At the r2SCAN+rVV10 level, Cc Cu2SiSe3(010) on P-4m2 CdZnTe2(100) [zincblende (110)] shows a work of separation of 0.271 J/m², a shortest distance across of 2.66 Å and an interface dipole of 0.528 eV. At the r2SCAN+rVV10 level, a cubic Al(110)/hexagonal Si₃N₄(101̄0) stack, coincidence cell 2 (remark: this method failed a lab check: work of separation) shows a work of separation of 2.75 J/m². According to r2SCAN+rVV10, a cubic Ca(100)/rhombohedral CaCO₃(101̄4) stack (remark: this method failed a lab check: work of separation) has a work of separation of 0.704 J/m². At the r2SCAN+rVV10 level, a hexagonal Zr(101̄1)/monoclinic MnPS₃(001) stack (remark: this method failed a lab check: work of separation) shows a work of separation of 2.90 J/m². According to r2SCAN+rVV10, an orthorhombic CdP₂(100)/orthorhombic GdGaO₃(100) stack has a work of separation of 1.05 J/m², a shortest distance across of 2.27 Å and an interface dipole of 0.306 eV. At the r2SCAN+rVV10 level, a tetragonal TaP(103)/cubic CaF₂(111) stack (remark: this method failed a lab check: work of separation) shows a work of separation of 0.630 J/m². At the r2SCAN+rVV10 level, a tetragonal In(110)/W(110) [Im3̄m] stack, coincidence cell 2 shows a work of separation of 2.70 J/m², a shortest distance across of 2.82 Å and a contact potential of -0.914 eV. At the r2SCAN+rVV10 level, a hexagonal NbN(101̄2)/tetragonal Cu₂ZnSiTe₄(001) stack (remark: this method failed a lab check: work of separation) shows a work of separation of 2.48 J/m². At the r2SCAN+rVV10 level, a hexagonal LaCu₂(0001)/cubic NbN(100) stack shows a work of separation of 2.12 J/m², a shortest distance across of 2.01 Å and a contact potential of 1.16 eV. At the r2SCAN+rVV10 level, a hexagonal Ti(101̄0)/tetragonal YPO₄(100) stack, coincidence cell 3 (remark: this method failed a lab check: work of separation) shows a work of separation of 1.36 J/m². At the r2SCAN+rVV10 level, a cubic TiN(100)/cubic TiPtGe(100) stack (remark: this method failed a lab check: work of separation) shows a work of separation of 1.73 J/m². According to r2SCAN+rVV10, a cubic LaRu₂(111)/hexagonal Ru(0001) stack has a work of separation of 3.13 J/m², a shortest distance across of 2.60 Å and a contact potential of -2.33 eV. According to r2SCAN+rVV10, Fm-3m Ni(100) on P4/mmm FeNi(001), fit 2 has a work of separation of 6.11 J/m², a shortest distance across of 2.50 Å and a contact potential of 0.200 eV. At the r2SCAN+rVV10 level, a cubic BaS(100)/tetragonal ZnF₂(100) stack, coincidence cell 3 shows a work of separation of 0.887 J/m², a shortest distance across of 2.42 Å and an interface dipole of -2.77 eV. According to r2SCAN+rVV10, a cubic Ni(111)/cubic Al(111) stack has a work of separation of 4.01 J/m², a shortest distance across of 2.23 Å and a contact potential of 0.902 eV. According to r2SCAN+rVV10, P63/mmc InSe(0001) on Fm-3m Tl2PtCl6(111) has a work of separation of 0.259 J/m², a shortest distance across of 3.41 Å and an interface dipole of -0.146 eV. According to r2SCAN+rVV10, a cubic Na₂S(111)/hexagonal SrIn₂P₂(0001) stack, coincidence cell 3 has a work of separation of 0.435 J/m², a shortest distance across of 2.62 Å and an interface dipole of -2.56 eV. At the r2SCAN+rVV10 level, P-4m2 Ga2AsP(001) [zincblende (100)] on I41/a SrZnF4(001) shows a work of separation of 0.990 J/m², a shortest distance across of 2.08 Å and an interface dipole of 1.62 eV. According to r2SCAN+rVV10, a cubic Ni₃Ge(110)/cubic Cu(110) stack, coincidence cell 3 has a work of separation of 4.78 J/m², a shortest distance across of 2.47 Å and a contact potential of -0.272 eV. According to r2SCAN+rVV10, a hexagonal AuSn(101̄1)/tetragonal ZnP₂(001) stack (remark: this method failed a lab check: work of separation) has a work of separation of 0.887 J/m². At the r2SCAN+rVV10 level, a rhombohedral NaScO₂(0001)/hexagonal MoTe₂(0001) stack shows a work of separation of 0.364 J/m², a shortest distance across of 3.27 Å and an interface dipole of -2.38 eV. According to r2SCAN+rVV10, a cubic Pt(111)/hexagonal LaCu₂(101̄1) stack, coincidence cell 3 has a work of separation of 4.00 J/m², a shortest distance across of 2.42 Å and a contact potential of 2.62 eV. At the r2SCAN+rVV10 level, a cubic Li(100)/tetragonal Zr₃Ge(100) stack shows a work of separation of 1.79 J/m², a shortest distance across of 2.51 Å and a contact potential of -0.773 eV. According to r2SCAN+rVV10, R-3m GeSb2Te4(0001) on Cm ScAl3N4(010) [wurtzite (11-20)] has a work of separation of 0.477 J/m², a shortest distance across of 2.93 Å and an interface dipole of 0.0414 eV.